Computed values

We ran DFT (LDA) on tetragonal Sr$_{3}$Ti$_{2}$RuO$_{9}$ (P4/mmm, #123) and found that its density of states within about 0.4 eV of the Fermi level is 0.236 states/eV per atom and its largest spin moment on one atom is 0.001 μB. When V3ReS8 (P-6m2) (at 1.5 GPa) is calculated with RPBE, the density of states within about 0.4 eV of the Fermi level is 0.548 states/eV per atom, the spin polarisation near the Fermi level is -11.12 % and the largest spin moment on one atom is 0.877 μB. When trigonal InBiTe (P3m1, #156) is calculated with PBE+D3, the density of states within about 0.4 eV of the Fermi level is 0.527 states/eV per atom. When orthorhombic CoNi$_{3}$Si$_{4}$ (Pmc2$_{1}$, #26) ((001) biaxial strain, ε = +0.8%) is calculated with DFT (PBEsol), the density of states within about 0.4 eV of the Fermi level is 0.301 states/eV per atom, the energy relative to the unstrained cell is 1.346 meV/atom and the mean in-plane stress, positive in tension is 2.015 GPa. We ran DFT (PBE) on orthorhombic Ti$_{8}$BiO$_{7}$ (Cmmm, #65) ((001) biaxial strain, ε = +1.2%) and found that its density of states within about 0.4 eV of the Fermi level is 0.567 states/eV per atom, its spin polarisation near the Fermi level is 11.34 %, its largest spin moment on one atom is 0.210 μB, its energy relative to the unstrained cell is 3.444 meV/atom and its mean in-plane stress, positive in tension is 3.517 GPa. We ran GFN1-xTB (tight binding) on WMo2ReS8 (Pmm2, #25) (+1.5% uniaxial strain along [001]) (remark: doubtful: it relaxed to a cell whose proportions differ from the given one's by over 8%) and found that its density of states within about 0.4 eV of the Fermi level is 0.220 states/eV per atom, its energy relative to the unstrained cell is 1.310 meV/atom and its uniaxial stress, positive in tension is 1.651 GPa. We ran DFT (PBE) on δ-MoN (P63mc) (+2% uniaxial strain along [0001]) and found that its density of states within about 0.4 eV of the Fermi level is 0.433 states/eV per atom and its uniaxial stress, positive in tension is 11.76 GPa. We ran DFT (PBE) on monoclinic VW$_{2}$MoSi$_{8}$ (P2/m, #10) ((010) biaxial strain, ε = -1%) and found that its density of states within about 0.4 eV of the Fermi level is 0.253 states/eV per atom, its energy relative to the unstrained cell is 4.728 meV/atom and its mean in-plane stress, positive in tension is -5.659 GPa. When tetragonal CaMnSO$_{2}$ (P4/mmm, #123) is calculated with WC, the density of states within about 0.4 eV of the Fermi level is 0.286 states/eV per atom and the largest spin moment on one atom is 2.044 μB. When tetragonal TiTa$_{3}$Co$_{8}$ (P$\bar{4}$m2, #115) (same cell size and shape as TiMo$_{3}$Co$_{8}$) is calculated with DFT (PBE), the density of states within about 0.4 eV of the Fermi level is 1.343 states/eV per atom, the spin polarisation near the Fermi level is -9.17 % and the largest spin moment on one atom is 0.291 μB. We ran PBE+D3(BJ) on trigonal Ta$_{4}$WS$_{8}$ (P$\bar{3}$m1, #164) and found that its density of states within about 0.4 eV of the Fermi level is 0.469 states/eV per atom. We ran DFT (r2SCAN) on monoclinic VNbO$_{4}$ (P2$_{1}$, #4) (NM calculation) and found that its density of states within about 0.4 eV of the Fermi level is 0.745 states/eV per atom. When monoclinic Ta$_{3}$Nb$_{3}$C$_{2}$N$_{4}$ (Cm, #8) ((001) biaxial strain, ε$_{∥}$ = +2%, ε$_{⊥}$ = 0) is calculated with DFT (r2SCAN), the density of states within about 0.4 eV of the Fermi level is 0.336 states/eV per atom. We ran DFT (PBEsol) on tetragonal Cs$_{2}$LaTa$_{2}$O$_{8}$ (P4/mmm, #123) (remark: doubtful) and found that its density of states within about 0.4 eV of the Fermi level is 0.378 states/eV per atom. When La-123 (Ba$_{2}$LaCu$_{3}$O$_{7}$) ((001) biaxial strain, ε = -1.5%) is calculated with DFT (PBEsol) (remark: doubtful), the density of states within about 0.4 eV of the Fermi level is 0.380 states/eV per atom. When WS3 (P6/mmm) is calculated with DFT (LDA), the density of states within about 0.4 eV of the Fermi level is 0.564 states/eV per atom. We ran PBE+D3(BJ) on trigonal Al$_{8}$N$_{5}$P$_{3}$ (P3m1, #156) and found that its density of states within about 0.4 eV of the Fermi level is 0.290 states/eV per atom. When monoclinic Pt$_{3}$Pd$_{4}$NiSi$_{8}$ (Pm, #6) (external pressure of 12 GPa) is calculated with DFT (LDA), the density of states within about 0.4 eV of the Fermi level is 0.244 states/eV per atom. We ran DFT (r2SCAN) on hexagonal Li$_{2}$CSe$_{3}$ (P6$_{3}$/mcm, #193) and found that its density of states within about 0.4 eV of the Fermi level is 0.122 states/eV per atom. When cubic SnTe$_{2}$ (Pa$\bar{3}$, #205) is calculated with DFT (LDA), the density of states within about 0.4 eV of the Fermi level is 0.450 states/eV per atom. We ran DFT (r2SCAN) on monoclinic Co$_{4}$B$_{3}$ (C2/c, #15) and found that its density of states within about 0.4 eV of the Fermi level is 0.741 states/eV per atom, its spin polarisation near the Fermi level is -52.60 % and its largest spin moment on one atom is 1.155 μB. When trigonal PbGe$_{5}$C$_{2}$ (P3m1, #156) is calculated with DFT (LDA), the density of states within about 0.4 eV of the Fermi level is 0.199 states/eV per atom. We ran WC on monoclinic Ni$_{4}$B$_{3}$ (C2/c, #15) ((100) biaxial strain, ε = +2%) and found that its density of states within about 0.4 eV of the Fermi level is 0.443 states/eV per atom. When trigonal HgS (P3$_{1}$21, #152) is calculated with WC (remark: doubtful), the density of states within about 0.4 eV of the Fermi level is 0.305 states/eV per atom.